{"compound": "IrAuZn2", "space_group": "I4/mmm, No. 139", "system": "197Au Mössbauer effect", "method": "r²SCAN", "QS(Au) [mm/s]": 2.45, "principal EFG component Vzz at the Au site [×10²¹ V/m²]": 23.1, "ηQ(Au)": 0.00}
{"compound": "Y4Rh3Au", "space_group": "P4/mmm, No. 123", "system": "197Au Mössbauer effect", "method": "r²SCAN", "QS(Au) [mm/s]": 0.20, "principal EFG component Vzz at the Au site [×10²¹ V/m²]": 1.90, "ηQ(Au)": 0.00}
{"compound": "Sr2AuGa4Ge3", "space_group": "P-4m2, No. 115", "system": "197Au Mössbauer effect", "method": "r²SCAN", "QS(Au) [mm/s]": -1.63, "principal EFG component Vzz at the Au site [×10²¹ V/m²]": -15.4, "ηQ(Au)": 0.00}
{"compound": "Y2AuSi", "space_group": "P21/m", "system": "197Au Mössbauer spectrum", "method": "r²SCAN", "QS(Au) [mm/s]": 2.17, "principal EFG component Vzz at the Au site [×10²¹ V/m²]": 19.2, "ηQ(Au)": 0.64}
{"compound": "Mg4IrZn2", "space_group": "R-3m, No. 166", "system": "193Ir Mössbauer effect", "method": "r²SCAN", "QS(Ir) [mm/s]": 0.14}
{"compound": "Zr3Au2Zn4", "space_group": "C2/m, No. 12", "system": "197Au Mössbauer effect", "method": "r²SCAN", "QS(Au) [mm/s]": 2.36, "principal EFG component Vzz at the Au site [×10²¹ V/m²]": 22.3, "ηQ(Au)": 0.01}
{"compound": "AgAu2SiTe4", "space_group": "I-42m, No. 121", "system": "197Au Mössbauer effect", "method": "r2SCAN+rVV10", "QS(Au) [mm/s]": -0.21, "principal EFG component Vzz at the Au site [×10²¹ V/m²]": -1.98, "ηQ(Au)": 0.00}
{"compound": "YPtAu2", "space_group": "Cmcm, No. 63", "system": "197Au Mössbauer effect", "method": "r²SCAN", "QS(Au) [mm/s]": -1.15, "principal EFG component Vzz at the Au site [×10²¹ V/m²]": -10.1, "ηQ(Au)": 0.69}
{"compound": "NaLa4AuO8", "space_group": "Cmmm", "system": "197Au Mössbauer spectrum", "method": "r²SCAN", "QS(Au) [mm/s]": 2.96, "principal EFG component Vzz at the Au site [×10²¹ V/m²]": 27.9, "ηQ(Au)": 0.01}
{"compound": "CaAu4Al3", "space_group": "P4/mmm, No. 123", "system": "197Au Mössbauer effect", "method": "r²SCAN", "QS(Au) [mm/s]": -0.71, "principal EFG component Vzz at the Au site [×10²¹ V/m²]": -6.68, "ηQ(Au)": 0.14}
{"compound": "RhIrP6", "space_group": "C2/m, No. 12", "system": "193Ir Mössbauer effect", "method": "r²SCAN", "QS(Ir) [mm/s]": -0.63, "principal EFG component Vzz at the Ir site [×10²¹ V/m²]": -4.06, "ηQ(Ir)": 0.23}
{"compound": "AuBi2Se", "space_group": "R-3m", "system": "197Au Mössbauer spectrum", "method": "r2SCAN+rVV10", "QS(Au) [mm/s]": -1.17, "principal EFG component Vzz at the Au site [×10²¹ V/m²]": -11.0, "ηQ(Au)": 0.00}
{"compound": "Au2BiTe", "space_group": "R-3m, No. 166", "system": "197Au Mössbauer effect", "method": "r2SCAN+rVV10", "QS(Au) [mm/s]": 0.19, "principal EFG component Vzz at the Au site [×10²¹ V/m²]": 1.83, "ηQ(Au)": 0.00}
{"compound": "IrNb9S20", "space_group": "P-1, No. 2", "system": "193Ir Mössbauer effect", "method": "r2SCAN+rVV10", "QS(Ir) [mm/s]": 2.74, "principal EFG component Vzz at the Ir site [×10²¹ V/m²]": 16.7, "ηQ(Ir)": 0.63}
{"compound": "BaFeIrAs2", "space_group": "I-4m2, No. 119", "system": "193Ir Mössbauer effect", "method": "r²SCAN", "QS(Ir) [mm/s]": 1.25, "principal EFG component Vzz at the Ir site [×10²¹ V/m²]": 8.08, "ηQ(Ir)": 0.07}
{"compound": "Ba6RhAu2O", "space_group": "P2_1/c, No. 14", "system": "197Au Mössbauer effect", "method": "r²SCAN", "QS(Au) [mm/s]": 0.95, "principal EFG component Vzz at the Au site [×10²¹ V/m²]": 8.39, "ηQ(Au)": 0.63}
{"compound": "IrPSeS3", "space_group": "C2/m", "system": "193Ir Mössbauer spectrum", "method": "r2SCAN+rVV10", "QS(Ir) [mm/s]": 0.83, "principal EFG component Vzz at the Ir site [×10²¹ V/m²]": 5.32, "ηQ(Ir)": 0.32}
{"compound": "LaAu4Sb", "space_group": "F-43m, No. 216", "system": "197Au Mössbauer effect", "method": "r²SCAN", "QS(Au) [mm/s]": -2.42, "principal EFG component Vzz at the Au site [×10²¹ V/m²]": -22.8, "ηQ(Au)": 0.00}
{"compound": "MgRhCuAu", "space_group": "Pmmm", "system": "197Au Mössbauer spectrum", "method": "r²SCAN", "QS(Au) [mm/s]": 2.54, "principal EFG component Vzz at the Au site [×10²¹ V/m²]": 23.7, "ηQ(Au)": 0.27}
{"compound": "Ba3AgAu2", "space_group": "Cmmm, No. 65", "system": "197Au Mössbauer effect", "method": "r²SCAN", "QS(Au) [mm/s]": -0.27, "principal EFG component Vzz at the Au site [×10²¹ V/m²]": -2.52, "ηQ(Au)": 0.40}
{"compound": "CaAuSb", "space_group": "P63mc", "system": "197Au Mössbauer spectrum", "method": "r²SCAN", "QS(Au) [mm/s]": 3.28, "principal EFG component Vzz at the Au site [×10²¹ V/m²]": 30.9, "ηQ(Au)": 0.00}
{"compound": "Ba3LaRuIrO9", "space_group": "P6_3mc, No. 186", "system": "193Ir Mössbauer effect", "method": "r²SCAN", "QS(Ir) [mm/s]": 6.29, "principal EFG component Vzz at the Ir site [×10²¹ V/m²]": 40.8, "ηQ(Ir)": 0.06}
{"compound": "Zr5Co2Ir", "space_group": "I4/mcm, No. 140", "system": "193Ir Mössbauer effect", "method": "r²SCAN", "QS(Ir) [mm/s]": -1.06, "principal EFG component Vzz at the Ir site [×10²¹ V/m²]": -6.90, "ηQ(Ir)": 0.00}
{"compound": "Pt2AuGe4", "space_group": "C2/m, No. 12", "system": "197Au Mössbauer effect", "method": "r²SCAN", "QS(Au) [mm/s]": -2.69, "principal EFG component Vzz at the Au site [×10²¹ V/m²]": -23.0, "ηQ(Au)": 0.80}
{"compound": "PaIrAl5", "space_group": "P4/mmm, No. 123", "system": "193Ir Mössbauer effect", "method": "r²SCAN", "QS(Ir) [mm/s]": -0.76, "principal EFG component Vzz at the Ir site [×10²¹ V/m²]": -4.96, "ηQ(Ir)": 0.00}
{"compound": "Hf4AuZn3", "space_group": "Pmm2, No. 25", "system": "197Au Mössbauer effect", "method": "r²SCAN", "QS(Au) [mm/s]": 4.27, "principal EFG component Vzz at the Au site [×10²¹ V/m²]": 40.2, "ηQ(Au)": 0.08}
{"compound": "IrPSe", "space_group": "Pca21", "system": "193Ir Mössbauer spectrum", "method": "r²SCAN", "QS(Ir) [mm/s]": -0.80, "principal EFG component Vzz at the Ir site [×10²¹ V/m²]": -4.91, "ηQ(Ir)": 0.62}
{"compound": "Sr2IrSn8", "space_group": "P4/mmm", "system": "193Ir Mössbauer spectrum", "method": "r²SCAN", "QS(Ir) [mm/s]": 0.43, "principal EFG component Vzz at the Ir site [×10²¹ V/m²]": 2.80, "ηQ(Ir)": 0.00}
{"compound": "SrCa2Au2", "space_group": "P4/mbm, No. 127", "system": "197Au Mössbauer effect", "method": "r²SCAN", "QS(Au) [mm/s]": 1.72, "principal EFG component Vzz at the Au site [×10²¹ V/m²]": 15.4, "ηQ(Au)": 0.58}
{"compound": "Ba6IrAg2Au", "space_group": "P2_1/c, No. 14", "system": "193Ir Mössbauer effect", "method": "r²SCAN", "QS(Ir) [mm/s]": 0.28, "principal EFG component Vzz at the Ir site [×10²¹ V/m²]": 1.65, "ηQ(Ir)": 0.80}
{"compound": "BaIrAgGa2", "space_group": "P4/mmm, No. 123", "system": "193Ir Mössbauer effect", "method": "r²SCAN", "QS(Ir) [mm/s]": -0.19, "principal EFG component Vzz at the Ir site [×10²¹ V/m²]": -1.25, "ηQ(Ir)": 0.00}
{"compound": "Y2IrAgAl4", "space_group": "Amm2, No. 38", "system": "193Ir Mössbauer effect", "method": "r²SCAN", "QS(Ir) [mm/s]": 1.79, "principal EFG component Vzz at the Ir site [×10²¹ V/m²]": 11.6, "ηQ(Ir)": 0.15}